DFT results

When a trigonal ordered GaP0.5Sb0.5(11-20) slab (P3m1) (8.3 Å thick film) is calculated with DFT (PBE), the calculated E_gap is 1.07 eV.